| compound | symmetry | case | method | remark | result |
|---|---|---|---|---|---|
| AcHO | R$\bar{3}$m, no. 166 | $\mathrm{Vac_{Ac}}^{×}$, 24-atom host supercell | PBEsol | - | net spin moment of the cell 3 μB; largest spin moment on one atom 0.336 μB |
| Mo$_2$Te$_8$VW | Pmm2, no. 25 | neutral vanadium on the tellurium site (site 2 of 4), 24-atom host supercell | HSE06 | doubtful | net spin moment of the cell 2.78 μB; largest spin moment on one atom 2.175 μB |
| CdCs$_2$F$_6$Ni | Fm$\bar{3}$m, no. 225 | $\mathrm{Zn_{Cd}}$, 1 of 4 replaced | PBEsol | not the ground state | net spin moment of the cell 8 μB; largest spin moment on one atom 1.671 μB |
| wurtzite MgTe | - | $\mathrm{Y_{Mg}}$, 1 of 24 replaced | PBEsol+SOC | doubtful: the moment doesn't fit the electron count, so bands are partly filled on this k-mesh | net spin moment of the cell 0.751 μB; largest spin moment on one atom 0.338 μB; largest orbital moment on one atom, in size 0.050 μB |
| ordered Mg$_{0.25}$Cd$_{0.75}$S | P3m1, no. 156 | $\mathrm{Cu_{Mg}}$, 1 of 4 replaced | r2SCAN | - | net spin moment of the cell 1.001 μB; largest spin moment on one atom 0.440 μB |
| Zn2VO4 | Imma | Au substituting for Zn (4-fold site), 1 in 8 | r²SCAN+D3(BJ)-ATM | - | net spin moment of the cell 3 μB; largest spin moment on one atom 0.718 μB |
| AlN$_6$Sc$_4$Y | Cm, no. 8 | $\mathrm{Vac_{Sc}}^{×}$ (site 4 of 4), 24-atom host supercell | r2SCAN | doubtful: the moment doesn't fit the electron count, so bands are partly filled on this k-mesh | net spin moment of the cell 2.428 μB; largest spin moment on one atom 0.527 μB |
| B$_4$Ir$_3$Rh$_3$Sc$_2$ | P2/m, no. 10 | $\mathrm{Ru_{Ir}}$ (site 1 of 2), 1 of 6 replaced | LDA | doubtful | net spin moment of the cell 0.001 μB |
| Sr4FeSbO8 | Cmmm | N substituting for O (next to 1 Fe), 1 in 16 | PBEsol | not the ground state | net spin moment of the cell 9 μB; largest spin moment on one atom 3.798 μB |
| La2Zr2O7 | Fd-3m | Eu substituting for La, 1 in 8 | r2SCAN | - | net spin moment of the cell 6 μB; largest spin moment on one atom 6.067 μB |
| wolframite-type MoNiO$_4$ | - | $\mathrm{Rh_{Mo}}$, 1 of 8 replaced | r2SCAN | not the ground state | net spin moment of the cell 15 μB; largest spin moment on one atom 1.636 μB |
| CuLi$_2$O$_2$ | C2/m, no. 12 | $\mathrm{Cd_{Li}}$, 1 of 12 replaced | MVS | - | net spin moment of the cell 5 μB; largest spin moment on one atom 0.515 μB |